Calculated properties

formula & symmetry & system & measured & method & remark & result \\
\hline
Na3EuCl6 & R-3 & - & - & r2SCAN & - & calculated band gap 0.47 eV \\
monoclinic Cs2AgH3 & No. 14 & - & - & r2SCAN & - & density 3.87 g/cm³; cohesive energy 2.06 eV/atom \\
Tl2Pb(SeO4)2 & R-3m & - & - & r2SCAN & - & magnetic moment 0.00 μB per atom \\
tetragonal ZnNiMnF6 & No. 102 & - & - & r2SCAN+U & - & formation energy -2.62 eV per atom \\
orthorhombic Li2HfS3 & No. 71 & - & - & DD-RSH-CAM with spin-orbit coupling & - & calculated band gap 2.29 eV \\
zircon-type YAsO4 & I41/amd & compare: structure & - & BEEF-vdW & - & formation energy in BEEF-vdW -2.406 eV per atom; spread of the formation energy over BEEF-vdW's ensemble 0.199 eV per atom; spread of the energy above the lower structure in its try's report 39 meV per atom; share of the ensemble in which it lies below the lower structure in its try's report 75 % \\
orthorhombic CoRuP & No. 62 & - & - & r2SCAN & - & largest atomic moment 1.03 μB; magnetisation 0.55 T; size of the spin polarisation at Fermi level 54 %; lead of parallel spins over the best other order 51 meV per magnetic atom \\
HoCo3B2 & P6/mmm & - & - & r2SCAN & 4f moments left out & lead of parallel spins with both orders on one structure -16.0 meV per magnetic atom; change of the lead of parallel spins for each 1% more volume -0.94 meV per magnetic atom; size of the moments with parallel spins over that in the opposed order 0.69; excess volume of parallel spins over the opposed order -0.33 % \\
cubic Fe3MoN4 & No. 221 & - & - & r2SCAN & - & volume 9.5 Å³ per atom \\
monoclinic nickel(III) oxide hydroxide & No. 8 & - & - & r2SCAN+U+rVV10 & - & volume 8.1 Å³ per atom \\
RbSbBrF3 & P-1 & - & density = 4.23 g/cm³ (triclinic, single crystal, measured density) & r2SCAN & - & density 4.23 g/cm³; energy above competing phases -17 meV/atom; cohesive energy 3.58 eV/atom \\
tetragonal CrV2O4 & No. 91 & - & - & r2SCAN+U & - & calculated least direct gap 1.01 eV \\